DFT results

r2SCAN meta-GGA gives orthorhombic Li4AuNI2 [Immm] a mean electron mass of 0.25 electron masses.

r2SCAN meta-GGA gives rhombohedral YSc3GaN5 [R3m] a mean electron mass of 0.33 electron masses.

SCAN gives trigonal RbZnSbI6 [P312] a mean electron mass of 1.40 electron masses.

r2SCAN meta-GGA predicts that cubic Mg4SnGeO8 [F-43m] has a mean electron mass of 0.33 electron masses.

r2SCAN meta-GGA predicts that rhombohedral CdZnGa4O8 [R3m] has a mean electron mass of 0.24 electron masses.

r²SCAN+D3(BJ)-ATM predicts that orthorhombic Mg2SnGeN4 [Pmn2_1] has a mean electron mass of 0.20 electron masses.

BLYP predicts that Sc3In2N5 [R-3m] has a mean electron mass of 0.63 electron masses.

r2SCAN meta-GGA predicts that orthorhombic CsAuZnTe2 [Cmme] (remark: doubtful) has a mean electron mass of 0.31 electron masses.

TASK gives orthorhombic MgNiO2 [Pmmm] a mean electron mass of 1.26 electron masses.

rev-vdW-DF2 predicts that CsK2LiCl4 [Cmmm] has a mean electron mass of 0.44 electron masses.

r2SCAN meta-GGA predicts that orthorhombic Mg2CdTe2Se [Cmc2_1] has a mean electron mass of 0.19 electron masses.

HSE06 hybrid DFT gives orthorhombic MgScNO [Pmma] (remark: doubtful) a mean electron mass of 0.68 electron masses.